Formula; Space group; Case; experiment; Functional; Result
ordered Hf0.125Ti0.875O2; #1; -2% [001] uniaxial strain; -; HSE06; calculated lowest direct band-gap energy E_dir 3.901 eV
Al6Si5; R-3c; -; -; r2SCAN+D3(BJ); calculated lowest direct band-gap energy E_dir 1.098 eV
ScZn3AlO6; R3m; -1.5% biaxial strain in the (11-20) plane; -; r²SCAN; calculated lowest direct band-gap energy E_dir 2.624 eV
rock-salt cadmium monosulfide; -; under 2.5 GPa; CdS (P63mc) at ambient pressure: band gap = 2.4 eV (295 K); HSE06; calculated lowest direct band-gap energy E_dir 2.960 eV
C2H4P4; #9; under 1.5 GPa; -; MGGAC; calculated lowest direct band-gap energy E_dir 2.036 eV
KBrI6; #166; -; -; DD-RSH-CAM; calculated lowest direct band-gap energy E_dir 2.560 eV
KAgO2; #63; -; -; evGW0@r2SCAN; calculated lowest direct band-gap energy E_dir 3.812 eV
KFeAlH6; #149; -; -; HSEsol; calculated lowest direct band-gap energy E_dir 3.397 eV
C8H12S4; P-1; -; -; r2SCAN+D3(BJ); calculated lowest direct band-gap energy E_dir 1.700 eV
C18H8B2N4O4; #2; under 1 GPa; -; EV93; calculated lowest direct band-gap energy E_dir 0.802 eV
In6BSb7; #146; -; -; HISS; "calculated lowest direct band-gap energy E_dir 0.909 eV; hole conductivity effective mass (directional harmonic mean) 0.105 mₑ"
GaB2NP2; #156; same cell size and shape as GaB2NAs2; -; SOGGA; calculated lowest direct band-gap energy E_dir 0.541 eV
Sr4Bi2O; I4mm; -; -; r2SCAN0; calculated lowest direct band-gap energy E_dir 2.545 eV
Sr2Bi2O7; C2/m; -; -; HSE06; calculated lowest direct band-gap energy E_dir 2.730 eV
Li3AgH4Se4; P2; -; -; HSE06; calculated lowest direct band-gap energy E_dir 3.268 eV
Tl4SSe; C2/m; -; -; TASK; calculated lowest direct band-gap energy E_dir 0.779 eV